Calculated properties

orthorhombic (Pca2_1) HfO2(001) ferroelectric capacitor with Pt(110) electrodes at zero bias, 8 cation planes thick, fcc Pt strained to fit the film, abrupt single-domain model, polarization counted from cubic fluorite, polarized from bottom to top, with one O moved from the film's outermost layer into the electrode at the bottom interface, one per 79 Å², neutral cell, planes counted from the interface that the polarization points away from; r2SCAN+rVV10 (remark: not checked against measurements; the electrode is strained by up to 6.2%; an electrode reconstructed; the defect may be spread over several sites); defect-induced band shift relative to the Fermi level in cation plane 1 0.06 eV; defect-induced band shift relative to the Fermi level in cation plane 2 0.00 eV; defect-induced band shift relative to the Fermi level in cation plane 3 -0.04 eV; defect-induced band shift relative to the Fermi level in cation plane 4 -0.06 eV; defect-induced band shift relative to the Fermi level in cation plane 5 -0.10 eV; defect-induced band shift relative to the Fermi level in cation plane 6 -0.13 eV